First-principles data

We ran DFT (PBEsol) on Hg3Zr2 (space group I4/mmm) and found that its net magnetization is 0.00 μ_B/atom.